{"formula": "Fe3Co2Ir3", "sg": "Pmmm, #47", "xc": "r²SCAN", "logarithmic derivative of the magnetic moment with respect to volume": 0.45, "modulus of hydrostatic compression [GPa]": 235}
{"formula": "ScFe2GaC", "sg": "Cmcm, #63", "xc": "r²SCAN", "logarithmic derivative of the magnetic moment with respect to volume": 1.42, "modulus of hydrostatic compression [GPa]": 134}
{"formula": "LaMnSi", "sg": "P4/nmm, #129", "xc": "r²SCAN", "logarithmic derivative of the magnetic moment with respect to volume": 0.48, "modulus of hydrostatic compression [GPa]": 58.8}
{"formula": "HfVGa", "sg": "P4/nmm", "xc": "r²SCAN", "logarithmic derivative of the magnetic moment with respect to volume": 5.07, "modulus of hydrostatic compression [GPa]": 130}
{"formula": "Co3GeN", "sg": "Cmcm", "xc": "r²SCAN", "logarithmic derivative of the magnetic moment with respect to volume": 2.61, "modulus of hydrostatic compression [GPa]": 195}
{"formula": "CsCl-type VRu", "xc": "r²SCAN", "logarithmic derivative of the magnetic moment with respect to volume": 3.19, "modulus of hydrostatic compression [GPa]": 249}
{"formula": "Ca4IrO6", "sg": "R-3c, #167", "xc": "r²SCAN", "logarithmic derivative of the magnetic moment with respect to volume": 0.06, "modulus of hydrostatic compression [GPa]": 119}
{"formula": "TbV4Fe8", "sg": "I4/mmm, #139", "xc": "r²SCAN", "remark": "4f moments left out", "logarithmic derivative of the magnetic moment with respect to volume": 1.33, "modulus of hydrostatic compression [GPa]": 133}